formula & symmetry & case & method & remark & result \\
\hline
A-type La2O3 & - & complex of a vacancy on the O sublattice and La-site Zr, charge state +1, at the O site with 6 La neighbors at 2.73 Å & r2SCAN meta-GGA & - & Bader charge of O (one atom 3.2 Å from the defect's centre) -1.35 e; Bader charge of O (one atom 3.3 Å from the defect's centre) -1.36 e; Bader charge of O (one atom 3.4 Å from the defect's centre, the lower in value of 2 sorts there) -1.43 e; Bader charge of O (one atom 3.4 Å from the defect's centre, the higher in value of 2 sorts there) -1.36 e; Bader charge of O (one atom 3.6 Å from the defect's centre) -1.37 e; Bader charge of La (one atom 4.0 Å from the defect's centre) 2.09 e \\
(101) surface of α-cristobalite SiO2 with OCH3 at a coverage of 4.9 nm⁻² & - & surface O atom (bonded to Si, and to Si of the adsorbate; 0.8 Å below the adsorbate-free surface's top heavy atom) beside reacted SiMe3(NMe2) (split into C3H9Si (on O) and C3H9N (with CH3 from the slab, with no bond to the surface)), adsorbate coverage of 0.61 per nm² & r²SCAN on r²SCAN+rVV10 geometries & other products may be lower & Bader charge of O (ground state) -1.63 e; Bader charge of O (with the core hole, counting its charge) -0.91 e \\
adsorbate-free β-Ga2O3(010) & - & surface O atom (bonded to 2 Ga, and to Ga of the adsorbate; 0.3 Å above the adsorbate-free surface's top heavy atom) beside reacted GaMe3 (split into C2H6Ga (on O) and CH3 (on Ga)), adsorbate coverage of 0.73 per nm² & r²SCAN on r²SCAN+rVV10 geometries & the surface is metastable, as it has a lower form; other products may be lower & Bader charge of O (ground state) -1.28 e; Bader charge of O (with the core hole, counting its charge) -0.79 e \\
rhombohedral AlLaO3 & R-3c & Al-site Ti, net charge +1 e & r2SCAN meta-GGA & - & Bader charge of O (mean over 6 atoms 1.9 Å from the defect's centre) -1.41 e; Bader charge of La (mean over 8 atoms 3.3 Å from the defect's centre) 2.15 e; Bader charge of Al (mean over 2 atoms 3.8 Å from the defect's centre) 2.52 e \\
amorphous Ta2O5 with 4.7 OH per nm² & - & O atom (bonded to Mo, and to Ta of the surface) of intact adsorbed MoO2Cl2, coverage 0.79 per nm² & r²SCAN on r²SCAN+rVV10 geometries & one small patch, and a learned potential made the glass; the surface is metastable, as it has a lower form & Bader charge of O (ground state) -0.95 e; Bader charge of O (with the core hole, counting its charge) -0.65 e; adsorbate's gain of Bader electrons with the core hole (which overstates the charge transfer) 0.31 \\
cubic Y2O3 & Ia-3 & complex of a vacancy on the Y sublattice and Y-site Al, q = -3, Y sites with Y–O = 2.28 Å (×6) and Y–O = 2.25–2.33 Å (×6), respectively & r2SCAN meta-GGA & - & Bader charge of O (one atom 3.4 Å from the defect's centre) -1.44 e; Bader charge of O (one atom 3.5 Å from the defect's centre) -1.57 e; Bader charge of O (one atom 3.9 Å from the defect's centre) -1.43 e; Bader charge of O (one atom 4.1 Å from the defect's centre) -1.42 e; Bader charge of O (one atom 4.2 Å from the defect's centre) -1.42 e; Bader charge of Y (one atom 4.4 Å from the defect's centre) 2.19 e \\
Ru(0001) surface with a 1/4 ML p(2×2) oxygen adlayer in hcp hollow sites & - & surface O atom (bonded to Ru, and to Si of the adsorbate; 0.9 Å above the adsorbate-free surface's top heavy atom) beside intact adsorbed SiH2, adsorbate coverage of 0.99 per nm² & r²SCAN on r²SCAN+rVV10 geometries & a bond of the surface opens & Bader charge of O (ground state) -1.31 e; Bader charge of O (with the core hole, counting its charge) -0.85 e \\
bare bixbyite In2O3(111) & - & O atom (bonded to Mo, and to In of the surface) of intact adsorbed MoO2Cl2, coverage 0.56 per nm² & r²SCAN on r²SCAN+rVV10 geometries & at best metastable, as a reacted form is lower; less sure, as electrons probably drifted into a level that the hole pulls down & Bader charge of O (with the core hole, counting its charge) -0.62 e; adsorbate's gain of Bader electrons with the core hole (which overstates the charge transfer) 0.34 \\